Computed values

Crystal & Symmetry & Theory & Result \\
\hline
Co$_3$YB & Pm$\bar{3}$m & r2SCAN meta-GGA & maximum magnetic moment on an individual atom 1.10 Bohr magnetons; saturation magnetization 0.00 T; abs(P(E$_F$)) 0.0 %; FM stabilisation energy against the most favourable competing order -7 meV per magnetic atom \\
In$_4$RbI$_5$ & P4/mmm & r2SCAN+rVV10 & ΔE$_f$ -0.71 eV/atom \\